Ba₂Au in I4/mmm, #139 / r²SCAN / density of states within about 0.4 eV of the Fermi level 0.883 states/eV per atom
ZrPd₂Au in I4/mmm, #139, Ag replacing Pd (AgPd), site fraction 1/16 / HISS / density of states within about 0.4 eV of the Fermi level 0.261 states/eV per atom
Pd₄Ge in Cmmm, #65, neutral Pd on the Ge site (PdGe), supercell size: 30 atoms / HSE06 / density of states within about 0.4 eV of the Fermi level 0.394 states/eV per atom
Nb3Te4 in P63/m, Ag substituting for Nb, 1 in 12 / r2SCAN+rVV10+SOC / density of states within about 0.4 eV of the Fermi level 0.411 states/eV per atom
Ti₅MoC₄Si₂ in P3m1, #156 / PBEsol / density of states within about 0.4 eV of the Fermi level 0.315 states/eV per atom
SrTcO₃ in Imma, #74, neutral vacancy on the Sr sublattice (VSr), supercell size: 30 atoms / PBEsol / density of states within about 0.4 eV of the Fermi level 0.591 states/eV per atom
Y2HfP3 in P-3m1, neutral Y vacancy, 24-atom cell / PBEsol / density of states within about 0.4 eV of the Fermi level 0.254 states/eV per atom
Nb3Ir in Pm-3n / WC / density of states within about 0.4 eV of the Fermi level 0.770 states/eV per atom
Y₂TaPd₉ in P4/mmm, #123, neutral Ta on the Pd site (TaPd) (site 4 of 4), supercell size: 24 atoms / r2SCAN+rVV10+SOC / density of states within about 0.4 eV of the Fermi level 0.424 states/eV per atom
Sc6As4SeS in C2 / r2SCAN+rVV10 / density of states within about 0.4 eV of the Fermi level 0.325 states/eV per atom
MgScPd₆ in P4/mmm, #123, neutral Mg on the Sc site (MgSc), supercell size: 32 atoms / PBEsol / density of states within about 0.4 eV of the Fermi level 0.833 states/eV per atom
BaCo2S3 in Cmcm, Cl substituting for S (4-fold site), 1 in 12 / r²SCAN (remark: doubtful) / density of states within about 0.4 eV of the Fermi level 0.390 states/eV per atom / spin polarisation near the Fermi level 15.91 % / net spin moment of the cell 13.04 μB
ZrV₇C₄S₄ in Cmc2₁, #36, distant pair / HSE06 / density of states within about 0.4 eV of the Fermi level 0.414 states/eV per atom
SrPt6Ga4 in P-6m2 / HSE06 / density of states within about 0.4 eV of the Fermi level 0.296 states/eV per atom
Fe₄Co₇Pt₃ in P4mm, #99 / PBEsol / density of states within about 0.4 eV of the Fermi level 0.917 states/eV per atom / spin polarisation near the Fermi level -48.97 % / largest spin moment on one atom 2.734 μB
Ag₆Al in R3̄, #148 / LDA / density of states within about 0.4 eV of the Fermi level 0.279 states/eV per atom